First-principles data

## ordered GeS0.5Se0.25Te0.25 (R3m, rhombohedral)
PBEsol results
minimum optical phonon frequency ω_min at the Γ point (imaginary modes negative): 48.45 cm^-1

## Ru5Mo3 (P-6m2, hexagonal), (11-20)-oriented surface, 6.8 Å thick layer
r2SCAN+D3(BJ) results
near-Fermi-level density of states (DOS, window half-width ≈ 0.2 eV): 1.113 states/eV per atom